Simulation summary

ωB97X-D3(BJ) run on gaseous BiMe2⁻, singlet, anion of: dimethylbismuth finished: Hirshfeld charge on the Bi atom = -0.42 e, Hirshfeld charge on each methyl ligand = -0.29 e
ωB97X-D3(BJ) run on gaseous BiS⁺, singlet, cation of: bismuth monosulfide finished: Hirshfeld charge on the Bi atom = 0.95 e, Hirshfeld charge on the S atom = 0.05 e
ωB97X-D3(BJ) run on gaseous BiMe3, name: trimethylbismuth finished: Hirshfeld charge on the Bi atom = 0.33 e, Hirshfeld charge on each methyl ligand = -0.11 e
ωB97X-D3(BJ) run on gaseous BiBr2⁻, triplet, anion of: bismuth dibromide finished: Hirshfeld charge on the Bi atom = 0.04 e, Hirshfeld charge on each Br atom = -0.52 e, Hirshfeld spin population on the Bi atom = 1.79, Hirshfeld spin population on each Br atom = 0.10